HSE06-D3(BJ)//r²SCAN+rVV10 gives the etch step (*Ge)2GeF2 + F2(g) → (*Ge)GeF3 + *GeF (F2 breaking the Ge-Ge back bond; once the site has reacted with 1 HF) on H/Ge(111) at a coverage of one H on every top-layer Ge atom (A_cell = 1.25 nm²) (remark: not checked against measurements) a ΔE_rxn (separated reactants → product, best site found) of -5.76 eV.